Calculations on Pt3Ga2Sb (Cmcm) with r2SCAN+rVV10 yield a calculated density of 13.06 g/cm³, a decomposition energy (negative if stable) of 23 meV/atom, a cohesive energy of the solid of 5.09 eV per atom and a total DOS at the Fermi energy of 0.39 per eV per atom.
With r2SCAN, we obtain for Cs2PbSi (No. 88) a calculated density of 4.83 g/cm³, a decomposition energy (negative if stable) of 10 meV/atom and a cohesive energy of the solid of 2.49 eV per atom.
Calculations on Pd2PtCd2In (No. 26) with r2SCAN yield a calculated density of 12.05 g/cm³, a decomposition energy (negative if stable) of 31 meV/atom, a cohesive energy of the solid of 3.55 eV per atom and a total DOS at the Fermi energy of 0.33 per eV per atom.
With r2SCAN, we obtain for Mg2VCO2 (No. 139) a calculated density of 4.30 g/cm³, a decomposition energy (negative if stable) of 80 meV/atom, a cohesive energy of the solid of 5.67 eV per atom and a total DOS at the Fermi energy of 0.16 per eV per atom.
In the lab, IrO2 (tetragonal, P42/mnm) shows a density of 11.72 g/cm³. With PBEsol, we obtain for alpha-PbO2-type IrO2 a calculated density of 11.95 g/cm³, a decomposition energy (negative if stable) of 89 meV/atom and a total DOS at the Fermi energy of 0.75 per eV per atom.
Calculations on MgZrH4 (No. 166) with r2SCAN yield a calculated density of 3.74 g/cm³, a decomposition energy (negative if stable) of 21 meV/atom, a cohesive energy of the solid of 3.23 eV per atom and a total DOS at the Fermi energy of 0.11 per eV per atom.
Calculations on CsYZnS3 (Cmcm) with PBEsol yield a calculated density of 4.04 g/cm³.
With r2SCAN+rVV10, we obtain for Li2V2SeS3 (Pmc21) a calculated density of 3.93 g/cm³, a decomposition energy (negative if stable) of 41 meV/atom and a cohesive energy of the solid of 4.42 eV per atom.
With r2SCAN+D4, we obtain for Li2Ag4Te3 (P-3m1) a calculated density of 6.37 g/cm³ and a decomposition energy (negative if stable) of 35 meV/atom.
Calculations on Rb2TaNbO6 (R3m) with r2SCAN yield a calculated density of 6.66 g/cm³ and a cohesive energy of the solid of 6.06 eV per atom.
With LDA, we obtain for Hf2Ti2N3Cl2 (No. 164) a calculated density of 8.03 g/cm³, a decomposition energy (negative if stable) of 27 meV/atom and a total DOS at the Fermi energy of 0.34 per eV per atom.
Calculations on Ag6Sn3Ge4Si3P12 (No. 146) with r2SCAN+rVV10 yield a calculated density of 5.19 g/cm³, a decomposition energy (negative if stable) of -1 meV/atom and a cohesive energy of the solid of 3.78 eV per atom.
With r2SCAN, we obtain for Lu4Sc9Si2S11 (P-1) a calculated density of 5.15 g/cm³, a decomposition energy (negative if stable) of 15 meV/atom, a cohesive energy of the solid of 5.60 eV per atom and a total DOS at the Fermi energy of 0.42 per eV per atom.
Calculations on CaN4 (No. 127) with r2SCAN yield a calculated density of 2.47 g/cm³, a decomposition energy (negative if stable) of 57 meV/atom, a cohesive energy of the solid of 4.59 eV per atom and a total DOS at the Fermi energy of 0.42 per eV per atom.
Calculations on Zn2Sn2Sb3As (No. 5) with r2SCAN+rVV10 yield a calculated density of 5.69 g/cm³, a decomposition energy (negative if stable) of 11 meV/atom and a cohesive energy of the solid of 2.81 eV per atom.
With r2SCAN, we obtain for RbNaMgSb (No. 129) a calculated density of 2.91 g/cm³, a decomposition energy (negative if stable) of 36 meV/atom, a cohesive energy of the solid of 2.04 eV per atom and a total DOS at the Fermi energy of 0.13 per eV per atom.
Calculations on HfRuSi (No. 189) with r2SCAN yield a calculated density of 10.98 g/cm³, a decomposition energy (negative if stable) of 12 meV/atom, a cohesive energy of the solid of 6.76 eV per atom and a total DOS at the Fermi energy of 0.38 per eV per atom.
Calculations on CdMnAlF7 (P21/m) with r2SCAN+U yield a calculated density of 3.91 g/cm³ and a decomposition energy (negative if stable) of 39 meV/atom.
Calculations on Pt2HfO6 (No. 58) with r2SCAN yield a calculated density of 10.79 g/cm³, a decomposition energy (negative if stable) of 40 meV/atom and a cohesive energy of the solid of 5.51 eV per atom.
Calculations on ordered Hf0.5Zr0.5Cu (No. 99) with r2SCAN yield a calculated density of 9.69 g/cm³, a decomposition energy (negative if stable) of 34 meV/atom, a cohesive energy of the solid of 5.10 eV per atom and a total DOS at the Fermi energy of 0.57 per eV per atom.
Calculations on Zr2OsPtSb2 (P21/m) with r2SCAN yield a calculated density of 11.48 g/cm³, a decomposition energy (negative if stable) of 308 meV/atom, a cohesive energy of the solid of 5.67 eV per atom and a total DOS at the Fermi energy of 0.15 per eV per atom.
With r2SCAN+rVV10, we obtain for TiRuP (No. 189) a calculated density of 7.34 g/cm³, a decomposition energy (negative if stable) of 12 meV/atom, a cohesive energy of the solid of 6.16 eV per atom and a total DOS at the Fermi energy of 0.90 per eV per atom.
With r2SCAN+rVV10, we obtain for ordered InAs0.25P0.75 (No. 215) a calculated density of 4.98 g/cm³, a decomposition energy (negative if stable) of 4 meV/atom and a cohesive energy of the solid of 3.39 eV per atom.
In the lab, HgTe (F-43m) shows a density of 8.17 g/cm³ and a cohesive energy of 1.6 eV per atom (298 K). Calculations on HgTe (No. 58) with r2SCAN+rVV10 yield a calculated density of 8.23 g/cm³ and a cohesive energy of the solid of 1.78 eV per atom.
With r2SCAN, we obtain for Al3SiCN3 (Pmn21) a calculated density of 3.24 g/cm³, a decomposition energy (negative if stable) of 120 meV/atom and a cohesive energy of the solid of 5.86 eV per atom.
Calculations on Na8InGa17(N3)8N18 (No. 6) with r2SCAN yield a calculated density of 4.13 g/cm³, a decomposition energy (negative if stable) of 51 meV/atom and a cohesive energy of the solid of 4.17 eV per atom.
Calculations on W6MoRe2O24F3 (No. 12) with r2SCAN yield a calculated density of 6.74 g/cm³, a decomposition energy (negative if stable) of -6 meV/atom, a cohesive energy of the solid of 6.09 eV per atom and a total DOS at the Fermi energy of 0.22 per eV per atom.
With r2SCAN+rVV10, we obtain for CdZn3Sb8O16 (No. 3) a calculated density of 5.86 g/cm³ and a cohesive energy of the solid of 4.11 eV per atom.
With r2SCAN, we obtain for Mg3Ga2B10 (No. 191) a calculated density of 3.80 g/cm³, a decomposition energy (negative if stable) of 199 meV/atom, a cohesive energy of the solid of 4.81 eV per atom and a total DOS at the Fermi energy of 0.16 per eV per atom.
With r2SCAN, we obtain for La2YTa3O12 (No. 15) a calculated density of 7.64 g/cm³ and a decomposition energy (negative if stable) of 14 meV/atom.
Calculations on LiRu7Rh4 (No. 187) with r2SCAN yield a calculated density of 11.48 g/cm³, a decomposition energy (negative if stable) of 38 meV/atom, a cohesive energy of the solid of 5.63 eV per atom and a total DOS at the Fermi energy of 0.84 per eV per atom.
With r2SCAN, we obtain for Ni3TeO6 (No. 206) a calculated density of 6.22 g/cm³, a decomposition energy (negative if stable) of 37 meV/atom and a cohesive energy of the solid of 4.47 eV per atom.